{"compound": "reduced-density amorphous InGaZnO4 (ρ = 5.24 g cm⁻³)", "system": "Zn atom (bonded to 4 O at 1.85 to 2.16 Å), defect-free, melt-quenched sample 7", "method": "r2SCAN", "remark": "such values missed their lab check; a learned potential made the glass; the sign means little, as η is near 1", "quadrupole coupling C_Q of ⁶⁷Zn [MHz]": 27.9, "field-gradient asymmetry η": 0.96}